DFT results

Q: What does DFT-PBEsol give for a foreign Co atom on the (0001) crystal face of Ru (P6<sub>3</sub>/mmc) (unreconstructed, with the B step (close-packed, with a triangular microfacet), on the vicinal (01-19) surface with terraces 10.5 Å wide on average, between A and B steps in turn, one Co per 8.1 Å of step, with Co as an adatom on the terrace, in an hcp hollow)?
A: The height above the unrelaxed terrace is 1.63 Å and the shortest Co-Ru distance is 2.31 Å.

Q: What does DFT-PBEsol give for a foreign Si atom on the (111) crystal face of Ir (Fm-3m) (unreconstructed, with the B step (close-packed, with a triangular microfacet), on the vicinal (332) surface with terraces 12.5 Å wide, one Si per 8.1 Å of step, with Si as an adatom on the terrace, in an hcp hollow)?
A: The height above the unrelaxed terrace is 1.68 Å and the shortest Si-Ir distance is 2.36 Å.